DFT results

A two-dimensional structure of SnCuO₂ was studied in PBEsol (remark: doubtful: the cell and its end members may not have kept one structure), where its mixing enthalpy ΔH_mix with respect to SnO and CuO in the same 2D structure equals 22.97 meV/atom.

A sheet of Cu3SnO4 was studied in PBE+D3 (remark: doubtful: it includes the strain energy of another functional's geometry), where its mixing enthalpy ΔH_mix with respect to SnO and CuO in the same 2D structure equals -4.386 meV/atom.